Within r2SCAN+D3(BJ)-ATM, the (100) facet of SrLaGaO4 (strontium lanthanum gallate) (#107) (5.8 Å thick film) (remark: doubtful: it includes the strain energy of another functional's geometry) is found to have a γ_surf of 1.5 J/m².
The (100) facet of ScHf2Zn9 intermetallic (#12) (8.4 Å thick film) was studied in DFT (r2SCAN), where its γ_surf equals 1.6 J/m².
The (100) surface of LaIr2GeP (P4/nmm) (8.3 Å film) was studied in hybrid DFT (HSE06) (remark: doubtful: it includes the strain energy of another functional's geometry), where its γ_surf equals 1.2 J/m².
The (110) surface of K2Li2SnTe4 (Fmm2) (4.3 Å film) was studied in hybrid DFT (HSE06) (remark: doubtful: it includes the strain energy of another functional's geometry), where its γ_surf equals 0.2 J/m².
The (110) facet of Sc4Zr5 intermetallic (#139) (20.2 Å thick film) was studied in hybrid DFT (HSE06) (remark: doubtful: it includes the strain energy of another functional's geometry), where its γ_surf equals 1.1 J/m².
Within HSEsol, the (010) facet of lanthanum gold bromide La4AuBr5 (#12) (8.1 Å thick film) (remark: doubtful: it includes the strain energy of another functional's geometry) is found to have a γ_surf of 0.6 J/m².
Within PET-OMAD-S (machine-learned potential), the (001) facet of barium tin telluride Ba2SnTe3 (#15) (18.1 Å thick film) is found to have a γ_surf of 0.3 J/m².
The (110) facet of cadmium zinc sulfide CdZnS2 (#122) (7.9 Å thick film) was studied in hybrid DFT (HSE06), where its γ_surf equals 0.4 J/m².
Within OFR2, the (100) facet of yttrium nickel antimonide YNi2Sb2 (#129) (8.7 Å thick film) (remark: doubtful: it includes the strain energy of another functional's geometry) is found to have a γ_surf of 0.8 J/m².
Within HISS, the (101) surface of Sr3Ti2O6 (I4/mmm) (11.5 Å film) (remark: doubtful: it includes the strain energy of another functional's geometry) is found to have a γ_surf of 1.0 J/m².
The (110) facet of LaYAgZn intermetallic (#216) (12.9 Å thick film) was studied in MACE-MPA-0 (machine-learned potential), where its γ_surf equals 0.8 J/m².
The (100) facet of Zr3SiO (#63) (7.0 Å thick film) was studied in hybrid DFT (HSE06) (remark: doubtful: it includes the strain energy of another functional's geometry), where its γ_surf equals 2.1 J/m².
Within hybrid DFT (HSE06), the (010) facet of scandium zirconium antimonide Sc5ZrSb6 (#12) (12.3 Å thick film) (remark: doubtful: it includes the strain energy of another functional's geometry) is found to have a γ_surf of 1.1 J/m².
Within r2SCAN+SOC, the (110) surface of BaSr2Zn (P4/mmm) (5.6 Å film) (remark: doubtful: it includes the strain energy of another functional's geometry) is found to have a γ_surf of 0.4 J/m².
Within DFT (PBEsol), the (11-20) facet of SrIr2CuGa4 intermetallic (#166) (8.5 Å thick film) is found to have a γ_surf of 1.1 J/m².
Within HISS+SOC, the (11-20) facet of cesium zinc arsenide Cs4ZnAs2 (#166) (9.2 Å thick film) (remark: doubtful: it includes the strain energy of another functional's geometry) is found to have a γ_surf of 0.2 J/m².